First-principles data

Crystal & Space group & Case & Functional & E$_{vac}$ − E$_{VBM}$ [eV] \\
\hline
CoNiBr$_{4}$ & P2/m & sheet, 2-layer stack & RPBE & 5.8 \\